bare θ-TaN(0001), ending in Ta, surface Ta atom (bonded to H and 3 N, and to O of the adsorbate; level with the adsorbate-free surface's top heavy atom; one of 2 alike) beside reacted MeOH (split into CH3O (on Ta) and H (on Ta)), adsorbed at a surface density of 1.12 × 10¹⁴ per cm²
functional: RPBE ΔSCF on r2SCAN+rVV10 geometries
remark: its lab check passed, but had no case like this; the surface is metastable, as it has a lower form; other products may be lower
ΔEB(Ta 4f7/2) relative to the substrate line: -0.37 eV